According to GGA-PBEsol, a Ga dopant on a Hf site in dihafnium silicide in I4/mcm (1 out of 16) has a substitution energy of 1.67 eV.
At the BLYP level, a neutral W vacancy (site 3 of 3) in HfW3N2 in P4mm (24-site supercell, all Δμ = 0 relative to the elemental phases) (remark: doubtful: it includes the strain energy of another functional's geometry) shows a formation enthalpy of -0.98 eV.
According to TM, the (110) face of NbPdGa in I4mm (d_slab = 8.2 Å) has a WF of 4.28 eV.
According to DFT-LDA, the (100) face of IrBiSe in P21/c (d_slab = 12.7 Å) (remark: doubtful: it includes the strain energy of another functional's geometry) has a surface energy γ of 0.98 J m-2.